Calculations on Si(NCO)4 adsorbed on α-cristobalite SiO2(101) with 4.9 single silanols per nm² (coverage 0.61 per nm², intact) with HSE06-D3//r2SCAN+rVV10 (remark: the same calculation in r2SCAN+rVV10 missed its lab check) yield an energy of adsorption, negative when adsorption is favorable of -0.95 eV.